Q: What does r²SCAN give for interstitial H at the (113) twin boundary in C54 TiSi2 (most stable site, one solute atom per 0.72 nm², with a the shortest axis and c the longest)?
A: The d_min(H-Si) at the H solute is 1.79 angstrom, the d_min(H-Ti) at the H solute is 1.84 angstrom, the net atomic charge of the H solute (Bader) is -0.62 e and the Voronoi volume V_V of solute H is 10.7 Å^3.

Task: estimate the r²SCAN result for interstitial H at the coincidence interface of tetragonal MoSi2(110) with β-Si3N4(0001) (most energetically favourable site, 1 impurity atom per 0.53 nm², cell matching 3:1, misorientation 29.9°, strain on Si3N4 3.1%/2.8%) (remark: an idealized interface, with no sites tried inside the Si3N4).
Answer: d_min(H-Si) at the H solute 1.71 angstrom, d_min(H-Mo) at the H solute 1.72 angstrom, d_min(H-N) at the H solute 2.33 angstrom, net atomic charge of the H solute (Bader) -0.50 e and Voronoi volume V_V of solute H 10.2 Å^3